Simulation summary

Within PBEsol on HSE06 geometries, the Ge-vacancy pair ($\mathrm{Ge_{Al}}$–$\mathrm{V_{Al}}$) in α-aluminum oxide in R-3c (q = -1, S = 1/2, approximately C1 symmetry) is found to have a net spin on all the Al atoms of -0.01 electrons, a net spin on all the Ge atoms of 0.00 electrons and a net spin on all the O atoms of 1.01 electrons.